{"formula": "bare (100) face of Cu", "case": "one impact of a neutral 25 eV Ar atom, perpendicular incidence, nominal impact point 0.1 Å from the topmost Cu, incidence axis 0.10 Å from Cu in the top layer and 1.69 Å from Cu 1.8 Å below that layer, Ts = 0 K, depth zero at the host's topmost atom and increasing into the bulk", "xc": "r2SCAN molecular dynamics", "remark": "one trajectory, not a mean", "kinetic energy of the projectile at t = 1.2 fs [eV]": 25.03, "kinetic energy of the projectile at t = 7.1 fs [eV]": 25.01, "kinetic energy of the projectile at t = 13 fs [eV]": 24.86, "kinetic energy of the projectile at t = 19 fs [eV]": 23.73, "kinetic energy of the projectile at t = 25.5 fs [eV]": 11.01, "kinetic energy of the projectile at t = 27 fs [eV]": 5.29}
{"formula": "freestanding monolayer h-BN", "case": "one impact of a neutral 25 eV Ar atom, normal incidence, aim point 0.1 Å from the highest-lying B, line–atom distances 0.10 Å (B, at top) and 1.38 Å (N, at top), 0 K, depth = distance below the highest host atom, negative when above", "xc": "r2SCAN molecular dynamics", "remark": "one trajectory, not a mean", "kinetic energy of the projectile at t = 72.9 fs [eV]": 0.62, "kinetic energy of the projectile at t = 107.4 fs [eV]": 0.83}
{"formula": "Si(100)-(2×1), with one H on each dimer atom", "case": "one impact of a neutral 15 eV Ar atom, incident along the normal, on a line that passes 1.92 Å from Si 1.2 Å below the top and 0.14 Å from Si 2.5 Å below the top, slab at 0 K, depths below the host's highest atom, negative above it", "xc": "r2SCAN molecular dynamics", "remark": "one trajectory, not a mean", "kinetic energy of the projectile at t = 1.3 fs [eV]": 15.01, "kinetic energy of the projectile at t = 8.9 fs [eV]": 14.97, "kinetic energy of the projectile at t = 16.6 fs [eV]": 14.81, "kinetic energy of the projectile at t = 24.3 fs [eV]": 14.19, "kinetic energy of the projectile at t = 32.4 fs [eV]": 12.03, "kinetic energy of the projectile at t = 41.7 fs [eV]": 6.81}
{"formula": "bare W(110)", "case": "one impact of a neutral 50 eV Ar atom, incident at 55° from the normal, on a line that passes 1.26 Å from W at the top and 1.01 Å from W at the top, slab at 0 K, depths below the host's highest atom, negative above it", "xc": "r2SCAN molecular dynamics", "remark": "one trajectory, not a mean", "kinetic energy of the projectile at t = 0.8 fs [eV]": 50.02, "kinetic energy of the projectile at t = 5 fs [eV]": 49.99, "kinetic energy of the projectile at t = 9.2 fs [eV]": 49.95, "kinetic energy of the projectile at t = 13.4 fs [eV]": 49.83, "kinetic energy of the projectile at t = 17.6 fs [eV]": 49.47, "kinetic energy of the projectile at t = 21.8 fs [eV]": 48.69}
{"formula": "NH2/NH-terminated amorphous Si3N4 after structural rearrangement", "case": "one impact of a neutral 5 eV Cl atom, incident along the normal, aimed at a point 0.1 Å from the highest Si atom, on a line that passes 0.60 Å from H 0.7 Å above the top and 0.66 Å from N at the top, slab at 0 K, at the moment of the greatest force on the projectile", "xc": "r2SCAN molecular dynamics", "remark": "the total energy wasn't well conserved; one trajectory, not a mean; a learned potential made the glass", "projectile's kinetic energy [eV]": 0.35}
{"formula": "Mo(110) with 0.5 ML O in threefold hollows, (2×1)", "case": "one impact of a neutral 25 eV Ar atom, 0° incidence, aimed 0.1 Å from the midpoint of the widest opening between the uppermost atoms, line of flight 1.57 Å from a Mo atom lying 0.1 Å beneath the top and 1.60 Å from another Mo atom lying 0.1 Å beneath the top, T_slab = 0 K, depths below the topmost host atom (negative above)", "xc": "r2SCAN molecular dynamics", "remark": "one trajectory, not a mean", "kinetic energy of the projectile at t = 1.2 fs [eV]": 25.03, "kinetic energy of the projectile at t = 7.1 fs [eV]": 24.96, "kinetic energy of the projectile at t = 13 fs [eV]": 24.56, "kinetic energy of the projectile at t = 19.1 fs [eV]": 23.03, "kinetic energy of the projectile at t = 25.4 fs [eV]": 18.22, "kinetic energy of the projectile at t = 31.5 fs [eV]": 9.59}
{"formula": "free sheet of graphene", "case": "one impact of a neutral 25 eV Ar atom, incident along the normal, aimed at a point 0.1 Å from the middle of the widest gap between the top atoms, on a line that passes 1.32 Å from C at the top and 1.36 Å from C at the top, slab at 0 K, depths below the host's highest atom, negative above it", "xc": "r2SCAN molecular dynamics", "remark": "one trajectory, not a mean", "kinetic energy of the projectile at t = 71.4 fs [eV]": 1.73}
{"formula": "bare (100)-oriented TiN surface", "case": "one impact of a neutral 5 eV F atom, normal impact, line of incidence missing the top N by 1.08 Å and the Ti 0.2 Å below the top by 1.12 Å, substrate at 0 K, z measured downward from the highest host atom, z < 0 above", "xc": "r2SCAN molecular dynamics", "remark": "the total energy wasn't well conserved; one trajectory, not a mean", "kinetic energy of the projectile at t = 50.8 fs [eV]": 3.04, "kinetic energy of the projectile at t = 62 fs [eV]": 3.22, "kinetic energy of the projectile at t = 86.3 fs [eV]": 2.12, "kinetic energy of the projectile at t = 122.5 fs [eV]": 0.76, "kinetic energy of the projectile at t = 228.9 fs [eV]": 0.15, "kinetic energy of the projectile at t = 304.7 fs [eV]": 0.52}
{"formula": "m-HfO2(-111) fluorinated to 18.3 F atoms/nm²", "case": "one impact of a neutral 25 eV Ar atom, incident at 30° from the normal, on a line that passes 1.72 Å from F 1.0 Å above the top and 1.09 Å from Hf 0.5 Å below the top, slab at 0 K, depths below the host's highest atom, negative above it", "xc": "r2SCAN molecular dynamics", "remark": "one trajectory, not a mean", "kinetic energy of the projectile at t = 1.2 fs [eV]": 25.02, "kinetic energy of the projectile at t = 7.1 fs [eV]": 24.95, "kinetic energy of the projectile at t = 13 fs [eV]": 24.39, "kinetic energy of the projectile at t = 19 fs [eV]": 22.78, "kinetic energy of the projectile at t = 25.1 fs [eV]": 20.93, "kinetic energy of the projectile at t = 31.5 fs [eV]": 16.08}
{"formula": "SiO2 (amorphous, 1.4 free OH/nm²)", "case": "one impact of a neutral 5 eV Cl atom, normal incidence, impact parameters 0.34 Å to O (0.6 Å deep) and 1.46 Å to Si (1.2 Å deep), slab at 0 K, depth measured from the topmost host atom, positive inward", "xc": "r2SCAN molecular dynamics", "remark": "the total energy wasn't well conserved; one trajectory, not a mean; a learned potential made the glass", "kinetic energy of the projectile at t = 1.3 fs [eV]": 5.07, "kinetic energy of the projectile at t = 13.3 fs [eV]": 5.17, "kinetic energy of the projectile at t = 25.3 fs [eV]": 4.76, "kinetic energy of the projectile at t = 35.8 fs [eV]": 2.28, "kinetic energy of the projectile at t = 41.8 fs [eV]": 1.15, "kinetic energy of the projectile at t = 71.8 fs [eV]": 0.62}
{"formula": "bare (0001) face of Ru", "case": "one impact of a neutral 50 eV Ar atom, θ = 0° from the surface normal, impact parameters b1 = 1.49 Å and b2 = 1.54 Å (both top-layer Ru), T_slab = 0 K, depth = 0 at the topmost host atom, negative above", "xc": "r2SCAN molecular dynamics", "remark": "one trajectory, not a mean", "kinetic energy of the projectile at t = 0.8 fs [eV]": 50.03, "kinetic energy of the projectile at t = 5 fs [eV]": 49.96, "kinetic energy of the projectile at t = 9.2 fs [eV]": 49.60, "kinetic energy of the projectile at t = 13.4 fs [eV]": 48.14, "kinetic energy of the projectile at t = 17.8 fs [eV]": 42.41, "kinetic energy of the projectile at t = 22.7 fs [eV]": 27.41}
{"formula": "bare (100)-oriented MgO surface", "case": "one impact of a neutral 25 eV Ar atom, incident along the normal, aimed at a point 0.1 Å from the middle of the widest gap between the top atoms, on a line that passes 1.40 Å from O at the top and 1.45 Å from Mg at the top, slab at 0 K, depths below the host's highest atom, negative above it", "xc": "r2SCAN molecular dynamics", "remark": "the total energy wasn't well conserved; one trajectory, not a mean", "kinetic energy of the projectile at t = 1.2 fs [eV]": 25.05, "kinetic energy of the projectile at t = 7.1 fs [eV]": 25.06, "kinetic energy of the projectile at t = 13 fs [eV]": 24.80, "kinetic energy of the projectile at t = 19 fs [eV]": 23.05, "kinetic energy of the projectile at t = 25.5 fs [eV]": 15.74, "kinetic energy of the projectile at t = 28.6 fs [eV]": 10.55}
{"formula": "WSe2 in the monolayer limit", "case": "one impact of a neutral 50 eV Ar atom, normal impact, line of incidence missing the top Se by 1.12 Å and the W 1.7 Å below the top by 1.16 Å, substrate at 0 K, z measured downward from the highest host atom, z < 0 above", "xc": "r2SCAN molecular dynamics", "remark": "one trajectory, not a mean", "kinetic energy of the projectile at t = 23.7 fs [eV]": 22.36, "kinetic energy of the projectile at t = 30.3 fs [eV]": 14.29, "kinetic energy of the projectile at t = 90.8 fs [eV]": 1.98, "kinetic energy of the projectile at t = 173.2 fs [eV]": 2.83, "kinetic energy of the projectile at t = 243.8 fs [eV]": 3.42, "kinetic energy of the projectile at t = 300.1 fs [eV]": 4.73}